Calculated properties

[DFT (PBEsol)] TiIr [Cmcm]: θD from the mean sound velocity = 345.6 K
[hybrid DFT (HSE06)] Lu4SO7 [Cm]: θD from the mean sound velocity = 333.4 K
[PET-OMat-S (machine-learned potential)] Ni8B3C [P422]: θD from the mean sound velocity = 479.7 K
[hybrid DFT (HSE06)] Ca3Bi3As2PSe2S [P1]: θD from the mean sound velocity = 265.7 K